Simulation summary

1. gaseous AuI, name: gold monoiodide: ωB97M-V//ωB97X-D3(BJ) (remark: not checked against measurements; includes a large, rough spin-orbit shift) IE_v 8.92 eV, AIE 8.92 eV